Computed values

Task: estimate the optB88-vdW//rev-vdW-DF2 result for the surface reaction CH<sub>3</sub>OH* → CH<sub>3</sub>O* + H* over Rh(211) in the presence of 1.7 adsorbed acac groups per nm² (1.78 nm² cell, acac: acetylacetonate) (remark: the same calculation in rev-vdW-DF2 missed its lab check on clean surfaces' barriers; the barrier may be too high, as the path starts above the reactants' lowest state; any barrier to entering the layer is left out).
Answer: energy of the transition state relative to the gas-phase reactant -0.24 eV